Calculated properties

Sn2ZrTiO6 (space group P4mm) | MACE-MPA-0 (machine-learned potential) (remark: doubtful: it relaxed to a cell whose proportions differ from the given one's by over 8%; without LO-TO splitting) | highest Γ-point phonon frequency 872 cm⁻¹